First-principles data

In the lab, Na2Si2O5 (Pbcn) shows a formation enthalpy of -589.22 kcal/mol (α, 298 K, form stable above 951 K). Calculations on Na2Si2O5 [Pbcn] with r2SCAN yield a formation energy of -2.72 eV/atom. With HSE06, on the structure from r2SCAN+U, we obtain for ilmenite-type MnNiO₃ an optical dielectric constant ε_∞ calculated with HSE06 of 6.47. Calculations on NbTi₂O₃ [P6̄2m] with r2SCAN+U yield a G of 117 GPa and a Young modulus of 293 GPa. Calculations on L21 AlHfCu₂ (331) with PBEsol yield a workfunction of 4.10 eV.